Zr-Ti-Rh compound ZrTiRh (Imma, orthorhombic) by DFT (r2SCAN) -> density of states at the Fermi level 0.75 per eV per atom
FeNi3Pd4 (C2/m) by DFT (r2SCAN) -> magnetic moment 0.9 μ_B/atom
Rb3La3NpSe8 (R-3m) by r²SCAN+rVV10 -> shortest Np–Se bond length 2.85 Å, shortest La–Se bond length 3.00 Å, shortest Rb–Se bond length 3.45 Å
Ba₂B₅O₉Cl (Pnn2, orthorhombic) by DFT (r2SCAN) -> electron effective mass for density of states calculations 0.75 m_0, effective conduction band density of states (300 K) 1.6e+19 cm^-3, energy difference between the first and second conduction bands 0.26 eV, hole mass 20 m_0, hole DOS mass m_dh 17 m_0, effective density of states in the valence band at 300 K 1.8e+21 cm^-3
AgGeO₃ (Pmma, orthorhombic) by r²SCAN+rVV10 -> bulk elastic modulus 50 GPa
francium indium bromide (FrIn₄Br₅) (C2/m, monoclinic) by r²SCAN+rVV10 -> atomic volume 38 A^3/atom
LaInGeSe₄ (P2₁, monoclinic) by r²SCAN+rVV10 -> effective mass of electrons 0.57 m_0
scandium gallium telluride (ScGaTe₃) (Pnma, orthorhombic) by r²SCAN+rVV10 -> atomic volume 32 A^3/atom
strontium tungsten oxide (SrW₄O₁₂) (Im3̄m, cubic) by r²SCAN+U -> imaginary dielectric function ε_2 (interband only) at 3 eV 0.03, imaginary dielectric function ε_2 (interband only) at 5 eV 6.1
Fe-Ir-Cu compound FeIr₂Cu (C2/m, monoclinic) by DFT (r2SCAN) -> formation energy from the elements 0.0 eV/atom
Sc-Zr-Ga compound Sc₂ZrGa₃ (Cmmm, orthorhombic) by DFT (r2SCAN) -> electric field gradient (EFG) V_zz at scandium nuclei -0.27 ×10²¹ V/m², scandium electric field gradient (EFG) asymmetry parameter 0.60, size of the Sc NMR quadrupolar coupling C_Q 1.43 MHz, highest zero-field quadrupole resonance frequency of the Sc nuclei 0.294 MHz, electric field gradient (EFG) V_zz at zirconium nuclei -2.29 ×10²¹ V/m², zirconium electric field gradient (EFG) asymmetry parameter 0.68
CrVO5 (Pnma) by r²SCAN+U -> max. atomic-sphere spin moment m_s 0.65 μB, energy difference E_non-AM − E_AM between the most stable non-altermagnetic and altermagnetic orders -7.7 meV per magnetic atom
Pt-Ag compound PtAg (P6̄m2, hexagonal) by DFT (r2SCAN) -> partial DOS of Pt 5d states at E_F per eV and Pt atom 0.54, partial DOS of Ag 4d states at E_F per eV and Ag atom 0.038
yttrium manganese indium carbide (Y₂MnInC) (P4/mmm, tetragonal) by DFT (r2SCAN) -> imaginary dielectric function ε_2 (interband only) at 3 eV 12, imaginary dielectric function ε_2 (interband only) at 5 eV 4.9
SrYAuTe₂Se (Cmcm, orthorhombic) by r²SCAN+rVV10 -> effective mass of electrons 0.70 m_0
thallium barium copper oxide (TlBa₂CuO₅) (P4/mmm, tetragonal) by DFT (r2SCAN) -> calculated density 7.49 g/cc